{"compound": "Cl/Si0.5Ge0.5(100)-(2×1) with two Cl per dimer, one on each atom", "system": "F atom (bonded to Ge of the surface) of reacted NF3 (split into FN (on Ge and Si), F (on Si) and F (on Ge)), 0.82 nm⁻² coverage", "method": "r²SCAN+rVV10", "remark": "one random arrangement of the alloy; other products may be lower", "bond length F-Ge (to the surface) [Å]": 1.77, "height above the adsorbate-free surface's top heavy atom [Å]": -0.4}